Calculated properties

formula	space group	method	result
Rb2Cu2AuBr6	C2/m, no. 12	r²SCAN+rVV10	enthalpy of formation -0.89 eV per atom
Sr2Pd3AgSn4	P-4m2, no. 115	r2SCAN	free-carrier plasma energy without interband screening 4.92 eV; minimum unscreened plasma energy over polarizations 3.62 eV; lowest plasmon energy 11.62 eV; localised surface plasmon Q factor (−ε_1/ε_2) for 633 nm light 1.2; solar energy absorption of an opaque layer 33 %; luminous transmittance of a 10 nm thick film 46 %
Mn5Ti3O16	Cm, no. 8	r²SCAN+U	net magnetization 0.12 μB/atom
TiVWMn	F-43m, no. 216	r2SCAN	unscreened plasma frequency 4.88 eV; rms Fermi velocity ⟨v_F²⟩^(1/2) 4.42 ×10⁵ m/s; ρλ 9.47 ×10⁻¹⁶ Ω m²; transport spin polarization -61 %
La2YScP4	P2/m, no. 10	r2SCAN	bulk resistivity times mean free path along the axis where the product is largest 208 ×10⁻¹⁶ Ω m²
MoSb2Se	P2_1/c, no. 14	r2SCAN	elastic stiffness constant C44 21.2 GPa; elastic stiffness constant C55 19.0 GPa; elastic stiffness constant C66 45.3 GPa; elastic stiffness constant C15 -4.1 GPa; elastic stiffness constant C25 -4.7 GPa; elastic stiffness constant C35 -2.6 GPa
Ra2AcTaO6	C2/m, no. 12	r2SCAN	O 2p electron count per atom (filled states) 5.1; oxygen 2p band centre (filled states only, valence band top at zero) -1.55 eV
Sr3Pd3In8	C2/m, no. 12	r2SCAN	⟨V_Bader⟩(Sr) 19.6 Å³; ⟨V_Bader⟩(Pd) 25.3 Å³; ⟨V_Bader⟩(In) 26.0 Å³